Computed values

crystal  space group  system  method  remark  result  measured
hexagonal As$_3$Ni$_4$Si  P$\bar{6}$m2  -  PET-OMat-S (machine-learned potential)  -  lowest ω$_{opt}$(Γ) (< 0 if imaginary) 83.90 1/cm  -
rhombohedral AlCd$_2$Zn$_3$  R$\bar{3}$m  -  PBEsol  -  DOS within ~0.2 eV of E$_F$ 0.316 states/eV per atom; direction-averaged Drude plasma frequency 8.261 eV; Drude ħω_p (ab-plane component) 7.416 eV; bare c-axis plasma frequency ω$_p$,c 9.732 eV; direction-averaged resistivity scaling figure of merit (ρ$_{0λ}$) 9.350 10⁻¹⁶ Ω m²; in-plane ρ$_0$ × λ (⊥ c) 11.21 10⁻¹⁶ Ω m²  -
orthorhombic GaGe$_3$Ti$_2$  Amm2  -  AM05  -  volume 15.5 Å³/atom  -
tetragonal DyPtSi$_3$  I4mm  -  MACE-MPA-0 (machine-learned potential)  -  volume 17.5 Å³/atom  -
tetragonal CdNi$_2$Sc$_3$  P4/mmm  -  rMS-RPBEl  -  volume 18.0 Å³/atom  -
cubic F$_6$MoNaTl$_2$  Fm$\bar{3}$m  (111)-plane biaxial strain: +2%, cell clamped out of plane  HSE06  without LO-TO splitting  highest-frequency Γ mode without LO–TO splitting 510 1/cm  -
orthorhombic Co$_5$Pt  Cmmm  -  PET-OMat-S (machine-learned potential)  without LO-TO splitting  highest-frequency Γ mode without LO–TO splitting 252 1/cm  -
tetragonal ordered Y$_3$Zn$_{0.5}$Hg$_{1.5}$In  I4mm  -  r2SCAN  -  enthalpy of formation -0.58 eV atom⁻¹  -
CrNiSe2  P-31m  -  LDA  not the ground state  enthalpy of formation -0.23 eV atom⁻¹  -
Pb2AlNbO6  Fm-3m  -  N12-SX  -  calculated direct band gap 3.941 eV; harmonic average of the effective mass of holes over crystal directions 0.452 m_0  -
trigonal NTaTi  P$\bar{3}$m1  -  r2SCAN  -  density ρ 10.49 g/cm^3; mean NN distance 2.139 Å; unit-cell parameter a 3.032 Å; c lattice constant 9.655 Å; mean distance d$_{avg}$ of the 3 nearest atoms from the Ti site 2.109 Å  -
orthorhombic FeNi$_5$  Cmmm  using the PdNi$_5$ cell parameters  PBEsol  -  DOS within ~0.2 eV of E$_F$ 1.004 states/eV per atom; spin polarization near the Fermi level -66.94 %; highest spin magnetic moment among all atomic sites 2.894 μB  -
Ti2MoAu  P4/mmm  -  vdW-DF-cx  -  volume 16.0 Å³/atom  -
orthorhombic ordered In$_{0.2}$Al$_{0.8}$P  Imm2  -  PBEsol  -  lowest ω$_{opt}$(Γ) (< 0 if imaginary) 71.78 1/cm; one-third of the trace of the high-frequency dielectric tensor 8.775; direction-averaged n(0) 2.962  -
Fr2MnI5Cl  I4mm  -  r2SCAN  -  density ρ 5.104 g/cm^3; mean NN distance 2.928 Å; unit-cell parameter a 8.063 Å; c lattice constant 11.72 Å; mean shortest distance from Cl to any other atom 2.287 Å; mean shortest distance from I to any other atom 2.739 Å  -
tetragonal AGSe  P$\bar{4}$m2  -  r2SCAN  -  unit-cell parameter a 3.954 Å; c lattice constant 6.352 Å; density ρ 5.610 g/cm^3; mean NN distance 2.488 Å  AgGaSe2 (chalcopyrite, I-42d): density = 5.84 g/cm³ (X-ray)